r²SCAN run on polar orthorhombic hafnium oxide (Pca2_1), defect pair of substitutional nitrogen on the oxygen site and substitutional yttrium on the hafnium site, charge +1, at a 3-fold site of O, C1 symmetry, local vibrational mode: the only one, mainly a stretch of O-N (remark: its lab check passed, but had no case like this) finished: vibrational frequency in the harmonic approximation = 1045 cm⁻¹, localised-mode wavenumber in the harmonic approximation for ¹⁵N rather than ¹⁴N on the defect's N site = 1025 cm⁻¹, ¹⁸O-labelled mode wavenumber in the harmonic approximation (label replacing one ¹⁶O at 1.38 Å from the N of the defect) = 1020 cm⁻¹
r2SCAN on HSE06 geometries run on α-germanium, defect pair of a substitutional bismuth dopant and a substitutional carbon dopant, at the measured lattice, charge 0, spin 1/2, about C3v symmetry, nucleus: Ge with 3 Ge at 2.43 Å and 1 Bi at 2.72 Å, 4.47 Å from the atom with the most spin, mean of 3 alike (remark: the isotropic part lacks core polarization) finished: ⁷³Ge isotropic HF parameter a = -18.9 MHz, b(⁷³Ge) (hyperfine tensor with A∥ = a + 2b) = -3.80 MHz
ωB97M-V/SMD//B3LYP-D4 run on the transition state in the aqueous cleavage of the In-N bond of In(OH)2(H2O)-NHIn(OH)2(H2O) (a cluster model of InN) by water, 3 further explicit waters, in pure water, hydrolysis; at this point: In-N breaks and H transfer finished: Wiberg bond order between the central In and the leaving N = 0.12, IAO-derived charge of the indium center = 1.56 e, IAO charge on the leaving N = -1.02 e
r2SCAN ΔSCF on r2SCAN+rVV10 geometries run on clean (110) surface of tantalum, surface Ta atom (bonded to 10 Ta, and to Al of the adsorbate; level with the adsorbate-free surface's top heavy atom) beside the adsorbed product of the step AlCl3 → AlCl2* + Cl*, adsorbed at an areal density of 0.81/nm² (remark: its lab check passed, but had no case like this; the product may have lower forms) finished: Ta 4f7/2 core-level binding energy (CLBE, Fermi-level reference, aligned to one measured peak) = 21.73 eV, ΔE_B(Ta 4f7/2) relative to the substrate line = 0.16 eV, Ta 4f7/2 initial-state shift vs. the substrate line = 0.20 eV, ΔBE_final(Ta 4f7/2) vs. substrate peak = -0.04 eV
HSE06 on r2SCAN geometries run on amorphous oxide of In and Ga in the atomic ratio 1:2, O atom (bonded to 1 In and 2 Ga; 2.81 Å from the defect) at interstitial H (charge +1; as a hydroxyl; nearest metals Ga at 2.5 Å, In at 2.9 Å, In at 2.9 Å, Ga at 3.0 Å and Ga at 3.2 Å) (remark: such values missed their lab check; a learned potential made the glass; the structure isn't a minimum in HSE06) finished: NQCC C_Q for ¹⁷O = 5.67 MHz
r2SCAN+rVV10//rev-vdW-DF2 run on cyclo[CH(SiI3)CHCHCHCH]* ⟶ (Cp)* + SiI3* on CoSi2(110) with mixed Co/Si termination (remark: the same calculation in rev-vdW-DF2 missed its lab check) finished: transition-state energy relative to the adsorbed reactant = 1.11 eV, transition-state energy referenced to the vapor-phase reactant = -0.91 eV
PBEsol on HSE06 geometries run on monoclinic zirconia (P2_1/c), defect pair of substitutional niobium on the zirconium site and substitutional strontium on the zirconium site, charge 0, spin 1/2, about C1 symmetry, nucleus: Zr with 7 O at 2.04 to 2.32 Å, 3.91 Å from the atom with the most spin (remark: this charge is never the stable one; the isotropic part lacks core polarization) finished: Zr-91 spin-dipolar hyperfine constant A_dip (A∥ = A_iso + 2A_dip) = -4.01 MHz
r²SCAN run on amorphous Ga-Zn oxide (Ga:Zn = 5:1), O atom (bonded to 3 Ga; 3.88 Å from the defect) at an O vacancy (charge +2; the missing O was bonded to 3 Ga; nearest metals Ga at 2.3 Å, Ga at 2.3 Å, Ga at 2.9 Å, Ga at 3.0 Å and Zn at 3.3 Å) (remark: such values missed their lab check; a learned potential made the glass; includes a lasting rearrangement of the glass) finished: NQCC C_Q for ¹⁷O = 4.56 MHz, η (EFG) = 0.74